DFT results

Task: estimate the PET-OMat-S (machine-learned potential) result for rhombohedral HfTi₂V₂N₅ (space group #166) (+0.8% [0001] uniaxial strain).
Answer: volume 9.8 Å³ per atom

Q: What does PET-OMAD-S (machine-learned potential) give for tetragonal In₂PN (space group #115)?
A: The volume is 20.0 Å³ per atom.